Within WC, GaAl5N6 (P31m) (remark: doubtful: it includes the strain energy of another functional's geometry) is found to have a ΔE_f of -1.50 eV/atom.
Within PBEsol+U, tetragonal SrCa3Pb2Ti2O12 (P-4, No. 81) (remark: doubtful: it includes the strain energy of another functional's geometry) is found to have a ΔE_mix vs. I4/m Sr2PbTiO6 and I4/m Ca2PbTiO6 of 2.021 meV/atom.
A sheet of SnPtS4 (P2/m) (2 layers) was studied in DFT (r2SCAN), where its conduction band minimum below the vacuum level equals 4.95 eV.
tetragonal BiSc2InN4 (P4/mmm, No. 123) was studied in DFT (PBEsol), where its a-axis length equals 4.684 Å and its c-axis length equals 4.730 Å.
monoclinic VSbO5 (Pm, No. 6) was studied in DFT (PBEsol), where its calculated energy band gap equals 0.56 eV.
Vac_W^{×} (site 3 of 3) in tetragonal W3MoO12 (P4, No. 75) (pure-element reservoirs, 32-atom supercell) was studied in DFT (PBEsol), where its E_f equals 17.04 eV.
Within DFT-LDA, a (010) slab of monoclinic LiMg2Sn (Cm, No. 8) (6.7 Å thick film) is found to have an E_vac − E_F of 4.19 eV.
NaLiMg2V2O8 (Amm2) was studied in rSCAN (remark: doubtful: it includes the strain energy of another functional's geometry), where its ΔE_mix vs. Cmcm LiMgVO4 and Cmcm NaMgVO4 equals 15.97 meV/atom.